freestanding (101)-oriented tetragonal HfO2 (P42/nmc) thin film with a thickness of 2 cation layers, orientation given for a 3.6 × 3.6 × 5.2 Å bulk cell, each surface carrying 4 adsorbed H2O per 45 Å² / one-shot HSE06 on r2SCAN+rVV10 orbitals and geometries (remark: not checked against measurements; it may have no barrier to the lower form; sensitive to the arrangement of H; only metastable) / ionisation potential shift relative to the clean slab (measured from the bulk valence band maximum, averaged over the two faces) -1.85 eV
free-standing (010) slab of polar orthorhombic (Pca21) ZrO2 with 4 cation layers, polar axis [001], H2O-covered surfaces (2 H2O/27 Å² each) / one-shot HSE06 on r2SCAN+rVV10 orbitals and geometries (remark: not checked against measurements; it may have no barrier to the lower form; sensitive to the arrangement of H; only metastable) / ionisation potential shift relative to the clean slab (measured from the bulk valence band maximum, averaged over the two faces) -0.43 eV
free-standing (111) slab of polar orthorhombic (Pca21) Hf0.5Zr0.5O2 with 5 cation layers, polar c axis, alternating Hf/Zr planes, 2 × (O → NH) per 45 Å² surface cell on each side / one-shot HSE06 on r2SCAN+rVV10 orbitals and geometries (remark: not checked against measurements; sensitive to the arrangement of H) / ionisation potential shift relative to the clean slab (measured from the bulk valence band maximum, averaged over the two faces) -1.13 eV